Crystal  Space group  Method  Remark  Mean altermagnetic splitting in HSE06 [eV]
Na2CuNiF6  P21/c  a study of an altermagnet's splitting in HSE06 (with r2SCAN's k-mesh correction)  from a coarse k-mesh  0.027